First-principles data

cyclo[C(C(CH₂)(CH₃))CHCHC(CH₃)(O)CHCH](ads) → cyclo[C(C(CH)(CH₃))CHCHC(CH₃)(O)CHCH](ads) + H(ads) on Ru(101̄1) was studied in harmonic transition-state theory on RPBE//rev-vdW-DF2, where its log10 of the forward rate constant in s⁻¹ (200 °C) equals 6.0, its log10 of the forward rate constant in s⁻¹ (300 °C) equals 7.2, its log10 of the forward rate constant in s⁻¹ (400 °C) equals 8.0 and its log10 of the backward rate constant in s⁻¹ (300 °C, per site at unit coverages) equals 5.9.